First-principles data

Calculations on YZrN2 (No. 166) with PBEsol yield a calculated energy band gap of 0.00 eV. Calculations on AuCuIn2Te4 (No. 5) with HSE06 yield a calculated energy band gap of 0.55 eV.